First-principles data

Ba3HfNb4O15 (P4bm)
functional: r2SCANh
theoretical electronic band gap: 3.52 eV

MgTi4N5 (Immm)
functional: r²SCAN
avg. imaginary dielectric constant from band-to-band transitions (800–2500 nm): 20.2
volume-normalized absorption cross-section of a small spherical particle in water, averaged over λ = 700–1350 nm: 9.4 μm² per μm³
volume-normalized absorption cross-section of a small spherical particle in water, averaged over λ = 400–700 nm: 26.4 μm² per μm³

Ca4MnTe5 (I-4)
functional: derived from displacements and Berry phases for the dielectric response (r2SCAN+rVV10)
mean infrared-active phonon frequency: 182 cm^-1

Sc3Sb2Te (I4/mmm)
functional: r²SCAN
theoretical electronic band gap: 0.00 eV